DFT results

## HfNbMo₄ (Cmmm)
DFT (r2SCAN) results
E_f: -0.11 eV per atom

## CsH (Pm-3m)
hybrid DFT (HSE06) results
computed smallest direct gap: 3.65 eV
computed band gap with SOC: 3.64 eV
expt.: CsH (Fm-3m): band gap = 4.4 eV (at zero pressure)

## Tb₂Al (Pnma)
DFT (r2SCAN) results
average volume per atom: 26.5 A^3/atom

## GdWO4I (C2/m)
DFT (r2SCAN) results
electron effective mass mn* (density of states): 4.4 mₑ
CB effective density of states at 300 K: 2.3e+20 cm⁻³
E(next same-spin CB) − E(lowest CB): 0.08 eV
opposite-spin CB edge relative to the overall CB minimum: 0.01 eV
effective hole mass: 0.70 mₑ
valence band DOS mass: 4.4 mₑ

## half-Heusler ScPdBi (F4̄3m)
DFT (r2SCAN) results
average Bader volume of Sc: 12.3 Å3
average Bader volume of Pd: 23.9 Å3
average Bader volume of Bi: 31.5 Å3

## Ti₅FeCo₆ (Immm)
DFT (r2SCAN) results
G-modulus: 94.8 GPa
Young's modulus of elasticity: 239 GPa
Poisson ratio: 0.26
crystal density: 6.90 g/cm^3
hydrostatic bulk modulus: 167 GPa
universal anisotropy: 0.04

## K₃LuSi₃O₉ (Pmn2₁)
r2SCAN with spin–orbit coupling results
spin-splitting energy ΔE (VB): 12 meV
linear spin-splitting coefficient for holes: 0.09 eV Å
SOC-induced conduction-band spin splitting: 0.00 meV

## Fr₂Sn(NH₂)₆ (P3̄)
r2SCAN shifted to the HSE06 gap results
photon energy at which the direct absorption coefficient reaches 1 μm⁻¹: 4.15 eV
computed offset of the absorption onset above the band gap: 0.47 eV
photon energy at which the direct absorption coefficient reaches 10 μm⁻¹: 5.50 eV
α at 589 nm (direct transitions only): 0.00 per μm
ideal solar cell efficiency for a 0.5 μm thick absorber with direct absorption only: 0.0 %